1. rhombohedral Li3Cu3MnO8 (R-3m): r²SCAN net magnetic moment 0.00 μB per atom
2. monoclinic ordered Rb0.5K0.5TlI2 (P2/m): r2SCAN+rVV10 mean electron effective mass 0.45 electron masses
3. tetragonal Zr2RhIn (P4/mmm): r²SCAN resistivity times mean free path along worst axis 16.1 ×10⁻¹⁶ Ω m²
4. triclinic ordered Rb0.5Na0.5CoCl4 (P1): r2SCAN+U+rVV10 formation energy -1.20 eV per atom
5. monoclinic YAu9Zn3 (C2/m): r²SCAN resistivity times mean free path along worst axis 15.4 ×10⁻¹⁶ Ω m²
6. cubic Mg3Sb (Pm-3m): r²SCAN mean Bader charge (Mg) 0.97 e, mean Bader charge (Sb) -2.91 e
7. triclinic C12H8S4 (P-1): r2SCAN+rVV10 shifted to the HSE06 gap onset of direct absorption at 1 per μm 3.27 eV, calculated onset above band gap 0.09 eV, onset of direct absorption at 10 per μm 4.22 eV, direct absorption at 589 nm 0.00 per μm, efficiency of an ideal solar cell 0.5 μm thick by direct absorption 2.3 %
8. monoclinic Tl2HfSe3 (P21/m): r2SCAN+rVV10 distance to the next valence band 0.62 eV
9. ZrTiSn (P4/nmm): r²SCAN permittivity at 633 nm (ε1) 3.8, permittivity at 633 nm (ε2) 20
10. orthorhombic La3Cu2Si3 (Cmcm): r²SCAN interband ε2 (0.5 eV) 46, interband ε2 (0.75 eV) 31, interband ε2 (1 eV) 20, interband ε2 (1.25 eV) 20, interband ε2 (1.5 eV) 20, interband ε2 (2 eV) 17
11. monoclinic Na3Sr2TcO6 (C2/m): r²SCAN mean electron effective mass 36.00 electron masses
12. Rh2Pt8Sb (C2/m): r²SCAN states at the Fermi level 1.07 per eV per atom